When a (101)-oriented AsCuFSr surface in P4/nmm (11.0-Å-thick slab) is calculated with r²SCAN, the surface energy is 0.75 J/m².
When a (100)-oriented IrRhW2 surface in I4/mmm (7.7-Å-thick slab) is calculated with r²SCAN, the surface energy is 3.51 J/m².
We ran r²SCAN on a (11-20)-oriented Na2S3SeTa2 surface in P3m1 (6.8-Å-thick slab) (remark: doubtful: it includes the strain energy of another functional's geometry) and found that its surface energy is 1.20 J/m².
We ran HSE06 on the (110) surface of Mg5Rh4In in P4/mmm (4.4 Å film) (remark: doubtful: it includes the strain energy of another functional's geometry) and found that its surface energy is 1.45 J/m².
We ran r²SCAN on a (100)-oriented CoCrRh2 surface in I4/mmm (3.7-Å-thick slab) and found that its surface energy is 2.28 J/m².
When the (010) surface of MgCoAs in Pnma (7.9 Å film) is calculated with HISS (remark: doubtful: it includes the strain energy of another functional's geometry), the surface energy is 1.15 J/m².
We ran PBEsol on the (100) surface of Al5P4Sb in I-4 (13.3 Å film) and found that its surface energy is 1.35 J/m².
When a (010)-oriented CdMgSSe surface in Pm (6.2-Å-thick slab) is calculated with mBEEF (remark: doubtful: it includes the strain energy of another functional's geometry), the surface energy is 0.48 J/m².
We ran WC on the (100) facet of vanadium digermanide (VGe2) in I4/mmm (6.5-Å-thick slab) (remark: doubtful: it includes the strain energy of another functional's geometry) and found that its surface energy is 1.96 J/m².
We ran HISS on a (110)-oriented GaHf5Mn4 surface in P4/mmm (8.9-Å-thick slab) (remark: doubtful: it includes the strain energy of another functional's geometry) and found that its surface energy is 0.87 J/m².
We ran MACE-MPA-0 (machine-learned potential) on a (110)-oriented Ge3LaPt surface in P2/m (12.0-Å-thick slab) (remark: doubtful: the cells may differ in a second way, such as a distortion that only some of them made, so their differences needn't come from the stated change) and found that its surface energy is 0.83 J/m².
We ran rev-vdW-DF2 on a (110)-oriented Al5BaSc4 surface in P4/mmm (9.8-Å-thick slab) (remark: doubtful: it includes the strain energy of another functional's geometry) and found that its surface energy is 1.07 J/m².